Calculations on a free-standing (110) slab of tetragonal (P42/nmc) ZrO2 with 6 cation layers (indexed on a 3.6 × 3.6 × 5.2 Å cell, with 2 HF taken up on each face per 26 Å² cell) with r2SCAN+rVV10 (remark: not checked against measurements; sensitive to the arrangement of H; the k-mesh can miss a band edge) yield an electron affinity from the bulk CBM, averaged over both surfaces of 3.00 eV.
With r2SCAN+rVV10, we obtain for a free-standing (101) film of 5 cation layers cut from tetragonal (P42/nmc) HfO2 (indexed on a 3.6 × 3.6 × 5.2 Å cell, with 4 HF taken up on each face per 45 Å² cell) (remark: not checked against measurements; it may have no barrier to the lower form; sensitive to the arrangement of H; only metastable; the k-mesh can miss a band edge) an electron affinity from the bulk band edge for the surface with the higher vacuum level of 1.49 eV and an electron affinity from the bulk CBM at the surface with the lower vacuum level of 1.43 eV.